Within transition-state theory with Eckart tunneling on PBE0-D3(BJ)//ωB97X-D3(BJ), the gas-phase protolysis Ru(dmpd)2 + HI → Ru(dmpd)I + Hdmpd (Hdmpd: 2,4-dimethyl-1,3-pentadiene, dmpd: 2,4-dimethylpentadienyl) (remark: the same calculation in ωB97M-V missed its lab check on rates) is found to have a decadic logarithm of the reaction rate constant in cm³ per molecule per second at 100 °C in the high-pressure limit of -14.2, a decadic logarithm of the reaction rate constant in cm³ per molecule per second at 200 °C in the high-pressure limit of -14.1, a decadic logarithm of the reaction rate constant in cm³ per molecule per second at 300 °C in the high-pressure limit of -14.1 and a decadic logarithm of the reaction rate constant in cm³ per molecule per second at 400 °C in the high-pressure limit of -14.0.

The complex formed by La-site Zr and an O-site vacancy (ZrLa–VO) in A-lanthana (charge +3, on the O site with 4 La at 2.37 to 2.45 Å, atom: Zr with 6 O at 2.14 to 2.18 Å, part of the defect) was studied in r²SCAN ΔSCF (remark: such values missed their lab check, which had only other elements), where its Zr 3d binding energy minus that of zirconium substituting for lanthanum in charge state +1 equals 0.04 eV, its Zr 3d BE shift due to initial-state effects, relative to the Zr-on-La defect at q = +1 equals -0.05 eV and its core-hole screening contribution to the Zr 3d binding-energy shift with respect to substitutional Zr_La with charge +1 equals 0.09 eV.

An F atom (bonded to W, and to Hf of the surface; F-W 1.96 Å, F-surface Hf 2.36 Å) of intact adsorbed WF6 on pristine monoclinic HfO<sub>2</sub>(001) (θ = 0.95 nm⁻²) was studied in PBEsol ΔSCF on r²SCAN+rVV10 geometries (remark: its lab check passed, but had no case like this; the surface is metastable, as it has a lower form; at best metastable, as a reacted form is lower; a bond of the surface opens), where its BE(F 1s) relative to E<sub>vac</sub> of the surface prior to adsorption (single-line experimental calibration) equals 691.64 eV.

the reaction HF* → F* + H* on Ru/Si-terminated CsCl-type RuSi(110) precovered with 14.4 F per nm² (A = 0.97 nm²) was studied in harmonic transition-state theory on optB88-vdW//rev-vdW-DF2 (remark: the same calculation in rev-vdW-DF2 missed its lab check on clean surfaces' barriers; the surface itself rearranges; the layer rearranges into a lower form than its reference; an adsorbed state may be short-lived; the layer has a lower arrangement that the search missed; counts from the reactant's rearranged layer; the search may have missed a lower arrangement of the layer; may include a further rebuilding of the surface; the layer is metastable), where its log10 k<sub>f</sub>(200 °C) in s⁻¹ equals -2.4, its log10 k<sub>f</sub>(300 °C) in s⁻¹ equals 0.3 and its log10 k<sub>f</sub>(400 °C) in s⁻¹ equals 2.2.

The recoil ejection of GeCl from the surface of Cl-terminated Si<sub>0.5</sub>Ge<sub>0.5</sub>(100)-(2×1) (one Cl per dimer atom) (recoil group: whole GeCl, direction: outward normal, Ge-Si bonds to surface: 3, depth of group's Ge below highest atom: 2.09 Å, cell: 1.22 nm², temperature: 0 K) was studied in HSE06 on r²SCAN geometries (remark: not checked against measurements), where its energy required to fully detach neutral GeCl without re-optimisation of either fragment equals 5.47 eV.

Within HISS, an N dangling bond (backed by two Si) with Se in place of the N near the interface of SiO2 on Si3N4 (within non-crystalline Si<sub>3</sub>N<sub>4</sub>, 4.4 Å from interface no. 1) (remark: one site in one model; not checked against measurements) is found to have a passivation reaction energy (negative if exothermic) exchanging atoms with trigonal Se and N2 molecules (Fermi level at mid-gap of amorphous Si3N4) of -0.15 eV.

Within r²SCAN+rVV10, the reaction In-O + H2S → In-SH + H-O of one molecule with one In-O bond in InGaZnO<sub>4</sub> (amorphous) (one site picked for a low TS, d(In–O) = 2.09 Å, CN(attacked In) = 5 O, CN(leaving O) = 1 Zn + 2 In, angles to the bond at O = 93°, 132°) (remark: a learned potential made the glass; other bonds change too; includes a lasting rearrangement of the glass) is found to have a zero-point energy correction to the pre-reaction complex energy (relative to the free gas and the empty glass) of 0.14 eV.

An added N atom (bonded to 2 Si at 1.67 to 1.69 Å and 1 In at 2.13 Å; 1.7 Å into the amorphous SiO2 from the interface) at an O vacancy with added N (charge -1; 1.7 Å into the amorphous SiO2 from the interface) in a stack of model 2 of an amorphous SiO<sub>2</sub> film on amorphous InGaZnO<sub>4</sub> was studied in PBEsol ΔSCF on HSE06 geometries (remark: atoms' shifts narrowly missed their lab check; one small model of the interface), where its N 1s core-electron binding energy (CEBE) relative to E<sub>v</sub> of amorphous InGaZnO<sub>4</sub>, after one-point calibration to experiment equals 394.93 eV.

The complex formed by B-site Mg and B-site Mg (MgB–MgB) in cubic boron nitride [F-43m, #216] (charge 0, spin 1, about C2v symmetry, nucleus: N with 3 B at 1.51 to 1.53 Å and 1 Mg at 1.84 Å, 2.75 Å from the atom with the most spin, mean of 2 alike) was studied in DD-PBE0 on HSE06 geometries (remark: probably depends on the cell's size), where its isotropic ¹⁴N hfcc equals 2.99 MHz, its dipolar hyperfine coupling T of ¹⁴N (A∥ = A<sub>iso</sub> + 2T) equals 3.68 MHz, its ¹⁴N NQCC equals -2.23 MHz and its Voronoi spin population of the atom equals 0.128 electrons.

Within transition-state theory on RPBE//r²SCAN+rVV10, the reaction C2H5* + H* → C2H6(g) (recombinative desorption) at two top atoms that face each other across a trough (Ga-C2H5 and As-H) on otherwise clean GaAs(110) (1.35 nm² cell) (remark: r2SCAN+rVV10 missed its lab check on barriers) is found to have a log10(k/s⁻¹) at 400 °C of 4.9, a log10(k/s⁻¹) at 550 °C of 6.3 and a log10(k/s⁻¹) at 700 °C of 7.3.

chd adsorbed on Mo(110) precovered with 2.3 (Cp) per nm² (1.75 nm² cell, chd: 1,3-cyclohexadiene) was studied in optB88-vdW//rev-vdW-DF2 (remark: the same calculation in rev-vdW-DF2 missed its lab check on clean surfaces), where its E<sub>ads</sub> (negative if bound) equals -2.04 eV.

Within DFT-LDA, the 8-formula-unit perovskite SrZrO<sub>3</sub> cell containing 1 Bi and 1 Li in place of Sr atoms (lowest-energy configuration found, zero stress, space group Pm, pseudocubic axes with a ≤ b ≤ c) (remark: not checked against measurements) is found to have a lattice parameter a of 4.029 Å, a b-axis lattice constant of 4.042 Å, a unit cell parameter c of 4.047 Å, a V/Z of 65.90 Å³, a mean interoctahedral B–X–B bond angle of 151.6 ° and a largest deviation of α, β or γ from 90° of 1.0 °.

C<sub>2</sub>H<sub>5</sub> adsorbed on the Ru(0001) surface with 1.9 preadsorbed Cp ligands per nm² (A = 1.59 nm²) was studied in rev-vdW-DF2 (remark: this method missed its lab check on clean surfaces; the clean surface's cell may differ in width), where its adsorption energy penalty vs. the clean surface (positive = weaker binding) equals 0.24 eV.

Within r²SCAN+rVV10, tetragonal (P42/nmc) Hf0.5Zr0.5O2 with Sc on 12.5% of the cation sites and W on 6.25% of the cation sites (stress-free, one quasi-random Hf13Zr13Sc4W2O64 cell) (remark: not checked against measurements; the tetragonal cell is distorted, and is tetragonal only on average) is found to have an isotropic aggregate bulk modulus, (K<sub>V</sub> + K<sub>R</sub>)/2 of 155 GPa and a modulus of rigidity (Hill average) of 58 GPa.

Within r²SCAN ΔSCF on r²SCAN+rVV10 geometries, a Cl atom (bonded to 3 W of the surface; one of 3 alike) of reacted WOCl4 (split into ClOW (on W) and 3 × Cl (on W)) on bare W(110) (coverage 0.88 per nm²) (remark: its lab check passed, but had no case like this; other products may be lower) is found to have a Cl 2p3/2 binding energy (referenced to the Fermi level, calibrated to one measured line) of 199.53 eV.

The complex formed by Al-site Ga and a H interstitial defect (Ga<sub>Al</sub>–H<sub>i</sub>) in θ-aluminum oxide [C2/m, #12] (charge 0, spin 1/2, on the Al site with 4 O at a mean 1.77 Å, about C1 symmetry, nucleus: O with 1 H at 1.49 Å and 3 Al at 1.79 to 1.93 Å, 1.49 Å from the atom with the most spin) was studied in r²SCAN on HSE06 geometries (remark: this charge is never the stable one; in a test radical the isotropic part was over 25% off the all-electron value), where its ¹⁷O A<sub>iso</sub> equals -152 MHz and its ¹⁷O anisotropic HFCC A<sub>aniso</sub> (A∥ = A<sub>iso</sub> + 2A_aniso) equals -32.5 MHz.

Within optB88-vdW//rev-vdW-DF2, the decomposition of surface-bound AlCl3 to surface-bound AlCl2 and chlorine adatom on Ni(111) (remark: the same calculation in rev-vdW-DF2 missed its lab check; it probably has a faster way to split; DFT didn't follow the whole path) is found to have an activation energy from the adsorbed reactant of 0.03 eV and an apparent activation energy relative to the gas-phase reactant of -1.82 eV.

Within DD-PBE0 on HSE06 geometries, the complex formed by Zr-site La and a H interstitial defect (La<sub>Zr</sub>–H<sub>i</sub>) in baddeleyite (zirconium dioxide) (charge -1, spin 1/2, about C1 symmetry, nucleus: O with 4 Zr at 2.14 to 2.26 Å, 2.19 Å from the atom with the most spin) (remark: this charge is never the stable one) is found to have a ¹⁷O A<sub>iso</sub> of -0.36 MHz, a ¹⁷O anisotropic HFCC A<sub>aniso</sub> (A∥ = A<sub>iso</sub> + 2A_aniso) of -6.54 MHz, a C<sub>Q</sub>(¹⁷O) of -0.62 MHz and a Voronoi spin population of the atom of 0.076 electrons.

C<sub>2</sub>H<sub>5</sub>* → CH<sub>3</sub>* + CH<sub>2</sub>* on the Al/Cu-terminated η2-CuAl(001) surface, indexed with b < c < a was studied in RPBE//rev-vdW-DF2, where its activation energy from the adsorbed reactant equals 2.41 eV.

Within r²SCAN+rVV10, a shorted capacitor of wurtzite Al0.67Sc0.33N (0001) between VN(001) electrodes (8 cation planes thick, ordered alloy with zigzag chains of the rarer cation, rock-salt VN strained to fit the film, abrupt single-domain model, at the interface that the polarization points toward) (remark: not checked against measurements) is found to have an area-normalised count of contacts from film scandium to electrode vanadium of 13.3 per nm², a shortest contact distance between film Sc and electrode V atoms of 2.84 Å, an avg. contact length, film Sc to electrode V of 3.24 Å, an area-normalised count of contacts from film aluminum to electrode vanadium of 18.1 per nm², a shortest contact distance between film Al and electrode V atoms of 2.89 Å and an avg. contact length, film Al to electrode V of 3.10 Å.

Within transition-state theory on rev-vdW-DF2//r²SCAN+rVV10, the reaction La-O-H* + GaMe3 → La-O-GaMe2* + CH4 (next cycle's ligand exchange; following O-H* + LaCp3 → O-La(C5H5)2* + CpH and then O-La(C5H5)2* + H2O → O-La(C5H5)(OH)* + CpH and then O-La(C5H5)(OH)* + H2O → O-La(OH)2* + CpH; the grafted La is bonded to two O and two OH of the surface) on α-cristobalite SiO<sub>2</sub>(101) slab with 4.9 single Si–OH groups per square nanometer of surface (simulation cell of area 1.63 nm²) (remark: r2SCAN+rVV10 missed its lab check on barriers; the starting surface has a lower form) is found to have a decadic logarithm of the rate of passage over the barrier (s⁻¹ per empty site) starting from gas at 1 Torr and 200 °C of -1.0, a decadic logarithm of the rate of passage over the barrier (s⁻¹ per empty site) starting from gas at 1 Torr and 300 °C of -0.7, a decadic logarithm of the rate of passage over the barrier (s⁻¹ per empty site) starting from gas at 1 Torr and 400 °C of -0.6, a common logarithm of the rate coefficient in s⁻¹ for reaction from the adsorbed state at T = 100 °C of -3.0, a common logarithm of the rate coefficient in s⁻¹ for reaction from the adsorbed state at T = 200 °C of 0.3 and a common logarithm of the rate coefficient in s⁻¹ for reaction from the adsorbed state at T = 300 °C of 2.5.

Within G0W0@ωB97X-D3(BJ)//ωB97X-D3(BJ), gaseous AlMe3(CO) (name: carbonyltrimethylaluminium) (remark: not checked against measurements) is found to have an ionisation energy of occupied level 2, counted from the highest, degenerate levels grouped of 12.1 eV, an ionisation energy of occupied level 3, counted from the highest, degenerate levels grouped of 13.3 eV, an ionisation energy of occupied level 4, counted from the highest, degenerate levels grouped of 13.6 eV, an ionisation energy of occupied level 5, counted from the highest, degenerate levels grouped of 16.5 eV, an ionisation energy of occupied level 6, counted from the highest, degenerate levels grouped of 17.9 eV and an ionisation energy of occupied level 7, counted from the highest, degenerate levels grouped of 20.8 eV.

The reaction BH3(g) + Cl* → BH2* + HCl(g) (exchange with a surface group; the two bonds swap partners) at a surface Ge atom on Cl-covered Ge(111) (surface supercell of 1.25 nm²) was studied in HSE06-D3(BJ)//r²SCAN+rVV10 with a CCSD(T) cluster correction (remark: not checked against measurements), where its precursor-state adsorption energy before reaction (negative = bound) equals -0.14 eV, its net reaction energy including product desorption, from separated reactants to separated products equals 0.39 eV, its reaction energy from separated reactants to adsorbed products, before desorption equals 0.26 eV and its energy needed to release the adsorbed product into the gas phase equals 0.13 eV.

interstitial H in a non-crystalline In-Ga-Zn mixed oxide (In:Ga:Zn = 1:1:4 by moles of metal) (sample #1, 156 atoms) was studied in HSE06 + transition-state theory with r²SCAN prefactors (remark: a learned potential made the glass; the activation energy is too high, to judge by measurements), where its log10 of the diffusion pre-exponential factor D<sub>0</sub> in cm²/s, charge state +1, 100 to 400 °C equals -1.5.